Simulation summary

At the r²SCAN level, an O atom (bonded to 2 In, 1 Ga and 1 Zn; 3.34 Å from the defect) at interstitial H (charge -1; as a hydroxyl; nearest metals Zn at 2.3 Å, Ga at 2.4 Å, Zn at 2.6 Å, Ga at 2.7 Å and Zn at 2.7 Å) in amorphous InGaZnO4 (remark: not checked against measurements; a learned potential made the glass; the structure isn't a minimum in HSE06; it may ionize in a larger cell; metals trap two of the electrons, and in HSE06 such forms are almost never as stable as charge +1; includes a lasting rearrangement of the glass; without the cell's charged background, about 0.2 eV higher per unit of positive charge; with the core hole its sign may differ) shows an initial-state contribution to the O 1s binding energy shift from the average over O atoms in the defect-free film of -0.34 eV and an O 1s BE shift (initial state only, same atom, defective minus pristine) of -0.01 eV.